Computed values

Q: What does PBEsol ΔSCF on r2SCAN+rVV10 geometries give for a surface Pd atom (bonded to 9 Pd, and to Br of the adsorbate; level with the adsorbate-free surface's top heavy atom; one of 3 alike) beside reacted HBr (split into Br (on Pd) and H (on Pd)) on pristine palladium (111) substrate (surface concentration Γ = 0.95 nm⁻²) (remark: other products may be lower)?
A: The E$_{B}$(Pd 3d5/2) (E$_{F}$ = 0, calibrated to one experimental line) is 335.05 eV and the binding energy offset of the palladium 3d5/2 photoemission peak from the substrate's own peak is -0.04 eV.